Computed values

r²SCAN predicts that AgF3 (R-3c) has a calculated density of 4.50 g/cc and an energy above the lowest-energy combination of other phases of -40 meV atom⁻¹.
r²SCAN predicts that TlF$_3$ (Pnma, no. 62) has a calculated density of 8.66 g/cc, an energy above the lowest-energy combination of other phases of -223 meV atom⁻¹ and an E$_{coh}$ of 3.19 eV per atom. Experimentally, it has a density of 8.65 g/cm³ (orthorhombic).